DFT results

Compound, Space group, Case, Theory, Remark, Surface energy [J/m^2]
ZnBe2Te3, Cmc21, (110) surface, DFT-r2SCAN, -, 0.34
Pt1 Sr2, I4/mcm, (100) slab, DFT-r2SCAN, -, 0.41
Be1 Pt4 S5, P-4m2, (103) slab, DFT-r2SCAN, may be polar, 1.06
As6 C1 Tm8, Fm-3m, (100) slab, DFT-r2SCAN, -, 0.79
Na1 Sb2 Th1, Pbcm, (211) slab, r²SCAN+rVV10, -, 0.62
Hf1 N3 Ti2, P-3m1, (01-12) slab, DFT-r2SCAN, -, 1.51
C1 Si3 Ti5, P6_3/mcm, (0001) slab, DFT-r2SCAN, -, 2.24
B1 Rh6 Sc2, Fm-3m, (311) slab, DFT-r2SCAN, -, 2.46